Within HSE06 on r2SCAN geometries, a Ga atom (bonded to 4 O; 2.92 Å from the defect) at interstitial H (charge +1; as a hydroxyl; nearest metals Zn at 2.4 Å, In at 2.6 Å, In at 2.7 Å, Ga at 2.9 Å and In at 3.4 Å) in underdense amorphous InGaZnO₄ of density 5.53 g/cm³ (remark: such values missed their lab check; a learned potential made the glass; includes a lasting rearrangement of the glass) is found to have a C_Q (e²qQ/h) of ⁷¹Ga of -12.9 MHz.